Computed values

| Formula | Symmetry | System | Functional | Cell volume per atom [A^3/atom] |
|---|---|---|---|---|
| ZrFeRhGa | F-43m | at 6 GPa | MS-B86bl | 14.2 |
| Cs2OsO2F4 | C2/m | - | OFR2 | 18.1 |